1. Mn5Co3 (space group Cmmm): DFT-PBEsol (remark: doubtful) density of electronic states g(E) within roughly 0.4 eV on either side of the Fermi level 1.236 states/eV per atom, near-EF spin polarization 21.38 %, maximum local spin moment 1.578 μ_B
2. ZrIBr2 (space group Ama2), Te substituting for I (Te_I), sublattice concentration 1/8: r2SCAN+D3(BJ) (remark: doubtful: the cells may differ in a second way, such as a distortion that only some of them made, so their differences needn't come from the stated change) density of electronic states g(E) within roughly 0.4 eV on either side of the Fermi level 0.191 states/eV per atom
3. TiNb3 (space group P4/mmm): rSCAN density of electronic states g(E) within roughly 0.4 eV on either side of the Fermi level 1.522 states/eV per atom
4. D022 VAl3, Zn substituting for Al (Zn_Al) (site 2 of 2), sublattice concentration 1/27: HISS density of electronic states g(E) within roughly 0.4 eV on either side of the Fermi level 0.234 states/eV per atom
5. La4IrPdTe2 (space group P2/m), neutral Te vacancy (site 1 of 2), 32-atom cell: hybrid DFT (HSE06) density of electronic states g(E) within roughly 0.4 eV on either side of the Fermi level 0.527 states/eV per atom
6. Ba5Sr5Mg2 (space group C2/m), Na substituting for Sr (13-fold site), 1 in 15: hybrid DFT (HSE06) density of electronic states g(E) within roughly 0.4 eV on either side of the Fermi level 1.150 states/eV per atom
7. Hf2CuAuZn8 (space group Immm): GAM density of electronic states g(E) within roughly 0.4 eV on either side of the Fermi level 0.360 states/eV per atom
8. Pt5Cu (space group Pm): DFT-PBEsol density of electronic states g(E) within roughly 0.4 eV on either side of the Fermi level 1.364 states/eV per atom
9. Y3Zr3TaN8 (space group R-3m): OFR2 density of electronic states g(E) within roughly 0.4 eV on either side of the Fermi level 0.163 states/eV per atom
10. ordered W1.5Mo0.5CuAl5 (space group P4/mmm), Zn substituting for Al (Zn_Al) (next to 6 Al, 2 Cu, 1 Mo and 3 W), sublattice concentration 1/20: hybrid DFT (HSE06) density of electronic states g(E) within roughly 0.4 eV on either side of the Fermi level 0.094 states/eV per atom
11. Ga2GeBi (space group I-42d), neutral Ar at an interstitial site (Ar_i), supercell size: 32 atoms: DFT-PBEsol density of electronic states g(E) within roughly 0.4 eV on either side of the Fermi level 0.355 states/eV per atom
12. ScCu5 (space group F-43m), Lu substituting for Sc (Lu_Sc), sublattice concentration 1/4: AM05 density of electronic states g(E) within roughly 0.4 eV on either side of the Fermi level 0.506 states/eV per atom